Simulation summary

With PET-OMat-S+D3(BJ) (machine-learned potential), we obtain for a Bi dopant on a Li site (site 2 of 2) in hexagonal lithium peroxide (space group #194) (substituted fraction x = 1/16) a substitutional energy of 1.11 eV.
Calculations on a Zn dopant on an Al site in monoclinic YAg8Al4 (space group #12) (substituted fraction x = 1/8) with hybrid DFT (HSE06) yield an average DOS within approximately ±0.4 eV of the Fermi level of 0.296 states/eV per atom.
With HISS, we obtain for tetragonal Ga2GeBi (space group #122) an average DOS within approximately ±0.4 eV of the Fermi level of 0.429 states/eV per atom.
With PBEsol+DMFT, we obtain for Cu substituting for Si in orthorhombic BeSiN2 (space group Pna21) (1 in 8) a largest persistent d-electron local moment in the paramagnet of 0.105 Bohr magnetons and a largest instantaneous d-shell magnetic moment of 0.552 Bohr magnetons.
With optB88-vdW, we obtain for tetragonal CsSrSb (space group #129) an elastic stiffness constant C44 of 3.92 GPa, a VRH Poisson's ratio of 0.312, an isotropic aggregate VP of 2.579 km/s, a polycrystalline transverse sound velocity of 1.349 km/s and a Debye temperature (elastic) of 123.2 K.
Calculations on the (100) surface of MnAu3 (space group I4/mmm) (6.0 Å film) with hybrid DFT (HSE06) yield a computed band gap of 0.00 eV.
Calculations on the (11-20) surface of Mn2Fe4Co (space group R3m) (4.9 Å film) with DFT (r2SCAN) yield a work function φ of 3.98 eV.
Calculations on TiNbW2N4 (space group Amm2) with DFT (r2SCAN) yield an a-axis length of 2.882 angstrom, a b of 5.642 angstrom and a length of lattice vector c of 9.990 angstrom.
With hybrid DFT (HSE06), we obtain for the (1 1 0) face of thortveitite-type cobalt pyrophosphate (film 15.0 angstroms in thickness) a surface energy of 0.35 J/m^2.
Calculations on SnGe5Te6 (space group Pm) with r2SCAN50 yield a computed largest spacing between adjacent energy levels near the Fermi level of 2.288 eV and a computed HOMO-LUMO gap of 2.288 eV.
With DFT (r2SCAN), we obtain for a Cd dopant on an In site in D022 Pd3In (substituted fraction x = 1/8) an average DOS within approximately ±0.4 eV of the Fermi level of 0.517 states/eV per atom.
Calculations on a neutral S vacancy (site 5 of 5) in monoclinic Mg3Cd3S5Te (space group #8) (36-atom supercell) with DFT (LDA) yield a computed largest spacing between adjacent energy levels near the Fermi level of 1.471 eV and a computed HOMO-LUMO gap of 1.471 eV.
With r2SCAN+SOC, we obtain for a neutral C vacancy in hexagonal ZrTiCSe (space group #186) (32-atom supercell) an average DOS within approximately ±0.4 eV of the Fermi level of 0.420 states/eV per atom.
With DFT (r2SCAN), we obtain for the (100) surface of Ti6RhCu (space group I4/mmm) (6.4 Å film) an average DOS within approximately ±0.2 eV of the Fermi level of 1.330 states/eV per atom.
Calculations on a neutral Ir antisite on the Sn site (4-fold site) in tetragonal CaIr2Sn2 (space group #129) (30-atom supercell, elemental reference states) with optB86b-vdW (remark: doubtful: it includes the strain energy of another functional's geometry) yield an energy of formation of 1.35 eV.
With DFT (r2SCAN), we obtain for a Sc dopant on a Ti site in triclinic Ca4TiN4 (space group #2) (substituted fraction x = 1/4) an a-axis length of 6.003 angstrom, a b of 6.008 angstrom, a length of lattice vector c of 9.091 angstrom, an average nearest-neighbor distance at the 4-coordinate dopant site of 2.097 angstrom and a ΔV_atom/V_atom of 1.915 %.
Calculations on Nb3MoCo3 (space group P6mm) with PET-OMat-S (machine-learned potential) yield a polycrystalline transverse sound velocity of 3.295 km/s and a Debye temperature (elastic) of 449.5 K.
Calculations on the (1 1 0) face of monoclinic Zr8N2O3 (space group #12) (film 16.4 angstroms in thickness) with hybrid DFT (HSE06) yield a computed band gap of 0.00 eV.
Calculations on In substituting for Zn in LiNbO3-type ZnTiO3 (space group R3c) (1 in 8) with hybrid DFT (HSE06) yield a computed largest spacing between adjacent energy levels near the Fermi level of 4.054 eV, a computed HOMO-LUMO gap of 0.000 eV, a M_tot per cell of 1 Bohr magnetons and a maximum site-projected spin moment of 0.183 Bohr magnetons. Experiment gives undoped ZnTiO3 (R-3) a band gap of 3.1 eV.
Calculations on Se substituting for Te (site 6 of 7) in W4STe7 (space group Pm) (1 in 14) with GW (G0W0@PBEsol) yield a computed largest spacing between adjacent energy levels near the Fermi level of 0.932 eV and a computed HOMO-LUMO gap of 0.932 eV.
With hybrid DFT (HSE06), we obtain for a (100) slab of BaGaAlTe4 (slab thickness of about 8 Å, surface indexed in the ordered cell) a computed direct band gap of 2.351 eV.
With DFT (r2SCAN), we obtain for the (1 1 0) face of tetragonal CoPt2 (space group #139) (film 3.8 angstroms in thickness) an average nearest-neighbor distance of 2.547 angstrom, a separation of the film's two opposite outermost atomic planes of 1.853 angstrom and a shortest interatomic distance d_min of 2.547 angstrom.
Calculations on trigonal W3MoS4Se2Te2 (space group #156) with DFT (PBEsol) yield a computed HOMO-LUMO gap of 0.034 eV.
Calculations on a W dopant on a vanadium site in monoclinic Ti4VGe3 (space group #15) (substituted fraction x = 1/4) with r2SCAN+rVV10 yield an average DOS within approximately ±0.4 eV of the Fermi level of 0.744 states/eV per atom.
With SevenNet-l3i5 (machine-learned potential), we obtain for a neutral Ag antisite on the Ba site in hexagonal Ba2AgAuSb2 (space group #187) (24-atom supercell, elemental reference states) an energy of formation of 3.26 eV.
Calculations on the (1 0 1) face of tetragonal Ti3MoCo2 (space group #123) (film 5.7 angstroms in thickness) with hybrid DFT (HSE06) yield a computed band gap of 0.00 eV.
Calculations on monoclinic YNbO4 (yttrium niobate) (space group #13) with DFT (PBEsol) (remark: without LO-TO splitting) yield an ω_max(Γ) of 793 cm^-1. Measurements on YNbO4 (M fergusonite (monoclinic), C2/c) find a highest zone-centre phonon of 832 cm⁻¹ (Raman-active modes only, Raman spectroscopy).
Calculations on the (1 1 0) face of tetragonal Ti3NbFe2 (space group #123) (film 4.1 angstroms in thickness) with DFT (r2SCAN) yield an average DOS within approximately ±0.2 eV of the Fermi level of 0.980 states/eV per atom.
With DFT (r2SCAN), we obtain for the (1 0 0) face of monoclinic Cs2CdAsH (space group #11) (film 14.5 angstroms in thickness) a separation of the film's two opposite outermost atomic planes of 11.90 angstrom and a shortest interatomic distance d_min of 1.878 angstrom.
Calculations on the (1 1 0) face of tetragonal Ru2Ni2Cu (space group #139) (film 7.4 angstroms in thickness) with hybrid DFT (HSE06) (remark: doubtful: it includes the strain energy of another functional's geometry) yield a surface energy of 2.51 J/m^2.
Calculations on PtAu3 (space group I4/mmm) with DFT (PBEsol) yield an average volume per atom of 16.5 Å³ per atom.
Calculations on the (1 0 0) face of tetragonal Sc2PdCu2 (space group #127) (film 13.7 angstroms in thickness) with hybrid DFT (HSE06) yield a computed band gap of 0.00 eV.